Within mBEEF, Ge incorporated on the C sublattice (Ge<sub>C</sub>) in Ti<sub>3</sub>AlC<sub>2</sub> (titanium aluminum carbide 312) [P6<sub>3</sub>/mmc, No. 194] (1 out of 16) is found to have a DOS within ~0.4 eV of E<sub>F</sub> of 0.315 states/eV per atom.
In incorporated on the Mo sublattice (In<sub>Mo</sub>) in A15 trimolybdenum silicide [Pm-3n, No. 223] (1 out of 24) was studied in HSE12s, where its DOS within ~0.4 eV of E<sub>F</sub> equals 0.411 states/eV per atom.
Within SG4, Ga incorporated on the Ge sublattice (Ga<sub>Ge</sub>) in Co7 Ge6 Ti4 [Im-3m, No. 229] (1 out of 12) is found to have a DOS within ~0.4 eV of E<sub>F</sub> of 0.719 states/eV per atom.
Within OFR2, MoSi2-type Au<sub>2</sub>Al is found to have a DOS within ~0.4 eV of E<sub>F</sub> of 0.235 states/eV per atom.
Within DFT-r2SCAN, VFe3 [Fmmm] (remark: doubtful) is found to have a DOS within ~0.4 eV of E<sub>F</sub> of 0.533 states/eV per atom, a spin polarization near the Fermi level of -42.04 % and a maximum atom-resolved spin moment of 2.535 Bohr magnetons.
P2 Ru3 [P-3m1, No. 164] was studied in GAM, where its DOS within ~0.4 eV of E<sub>F</sub> equals 0.605 states/eV per atom.
A neutral H interstitial in Ba2PtNi [R3m] (28-atom cell) was studied in r²SCAN+rVV10, where its DOS within ~0.4 eV of E<sub>F</sub> equals 0.695 states/eV per atom, its spin polarization near the Fermi level equals -6.48 %, its net spin magnetic moment per cell equals 2.841 Bohr magnetons and its maximum atom-resolved spin moment equals 0.451 Bohr magnetons.
BaCu2PdO4 [Ama2] was studied in DFT-PBEsol, where its DOS within ~0.4 eV of E<sub>F</sub> equals 0.553 states/eV per atom.
Within DFT-HSE06, Zr incorporated on the Y sublattice (Zr<sub>Y</sub>) (next to 12 Y) in Ca1 Y3 [P-6m2, No. 187] (1 out of 27) is found to have a DOS within ~0.4 eV of E<sub>F</sub> of 1.224 states/eV per atom.
Ta2PdS6 [C2/m] was studied in MS0, where its DOS within ~0.4 eV of E<sub>F</sub> equals 0.089 states/eV per atom.
hexagonal tungsten carbide [P-6m2, No. 187] was studied in BEEF-vdW, where its DOS within ~0.4 eV of E<sub>F</sub> equals 0.162 states/eV per atom.
A neutral vacancy on the Ni sublattice (V<sub>Ni</sub>) (5-fold site) in Al1 Ca2 Ni3 Si4 [P-4m2, No. 115] (30-atom host supercell) was studied in HISS, where its DOS within ~0.4 eV of E<sub>F</sub> equals 0.290 states/eV per atom.
Within DFT-r2SCAN, Sc incorporated on the Nb sublattice (Sc<sub>Nb</sub>) in Heusler NbCo<sub>2</sub>Al [Fm-3m, No. 225] (1 out of 8) is found to have a DOS within ~0.4 eV of E<sub>F</sub> of 0.315 states/eV per atom, a spin polarization near the Fermi level of 83.90 %, a net spin magnetic moment per cell of 14 Bohr magnetons and a maximum atom-resolved spin moment of 1.137 Bohr magnetons.
Within DFT-HSE06, Pb incorporated on the Mg sublattice (Pb<sub>Mg</sub>) in Mg1 Pt1 Rh2 [P4/mmm, No. 123] (1 out of 8) is found to have a DOS within ~0.4 eV of E<sub>F</sub> of 0.504 states/eV per atom.
Ag substituting for Cu in TaNb4Cu4Si4 [I4/m] (1 in 8) was studied in DFT (LDA), where its DOS within ~0.4 eV of E<sub>F</sub> equals 0.336 states/eV per atom.
A neutral Ca-on-Pb antisite in CaPtPb2O6 [Cmmm] (30-atom cell) was studied in vdW-DF2, where its DOS within ~0.4 eV of E<sub>F</sub> equals 0.506 states/eV per atom.